Computed values

Task: estimate the PET-OMat-S (machine-learned potential) result for a Sn-for-Al substitution in cubic Laves phase lanthanum dialuminide (space group Fd-3m, #227) (on 1 of 32 sublattice sites).
Answer: substitution energy -0.03 eV

Task: estimate the HSE06 hybrid DFT result for Al substituting for Hg in HgTe (space group P3221) (1 in 12) (remark: doubtful: it includes the strain energy of another functional's geometry).
Answer: substitution energy 0.09 eV

Q: What does SOGGA11 give for a Co-for-Ge substitution in post-perovskite magnesium metagermanate (space group Cmcm, #63) (on 1 of 6 sublattice sites)?
A: The substitution energy is 2.44 eV.

Task: estimate the r²SCAN+D3(BJ) result for a Pd-for-Ag substitution (site 1 of 3) in Ag<sub>5</sub>Cu<sub>2</sub> (space group R-3m, #166) (on 1 of 20 sublattice sites).
Answer: substitution energy -0.39 eV

Task: estimate the r2SCAN meta-GGA result for a C-for-S substitution (2-fold site) in stibnite antimony trisulfide (space group Pnma, #62) (on 1 of 24 sublattice sites) (remark: doubtful: it includes the strain energy of another functional's geometry).
Answer: substitution energy 4.90 eV

Task: estimate the DFT (PBEsol) result for a Sb-for-Te substitution (next to 3 Ca and 3 Sr) in Ca<sub>2</sub>SrTe<sub>3</sub> (space group P-3m1, #164) (on 1 of 12 sublattice sites).
Answer: substitution energy 2.34 eV

Q: What does DFT (PBEsol) give for a S-for-C substitution in C<sub>6</sub>Cr<sub>23</sub> (space group Fm-3m, #225) (on 1 of 6 sublattice sites)?
A: The substitution energy is 0.20 eV.

Task: estimate the DFT-LDA result for a Bi-for-S substitution (next to 1 Mo and 2 Ti) in Mo<sub>2</sub>S<sub>3</sub>Se<sub>3</sub>Ti (space group Cm, #8) (on 1 of 9 sublattice sites) (remark: doubtful: it includes the strain energy of another functional's geometry).
Answer: substitution energy 2.25 eV

Task: estimate the r2SCAN meta-GGA result for a Zn-for-Ga substitution in Cu<sub>2</sub>GaInSe<sub>4</sub> (space group I-42m, #121) (on 1 of 4 sublattice sites).
Answer: substitution energy 0.11 eV

Task: estimate the r2SCAN meta-GGA result for an As-for-Al substitution in alumina (Al<sub>2</sub>O<sub>3</sub>) (space group Pbcn, #60) (on 1 of 16 sublattice sites).
Answer: substitution energy 7.20 eV

Task: estimate the DFT (PBEsol) result for a Bi-for-Hf substitution in tetragonal perovskite strontium hafnate (on 1 of 8 sublattice sites) (remark: doubtful).
Answer: substitution energy 8.57 eV

Q: What does MACE-MPA-0 (machine-learned potential) give for an Ag-for-Zn substitution (site 3 of 3) in SnTi<sub>2</sub>Zn<sub>5</sub> (space group Pbam, #55) (on 1 of 20 sublattice sites)?
A: The substitution energy is 0.49 eV.